{"compound": "monoclinic ordered W₀.₅Mo₀.₅STe", "space_group": "Pm", "method": "PBE+D3(BJ)", "mean spacing of the layers [Å]": 6.386}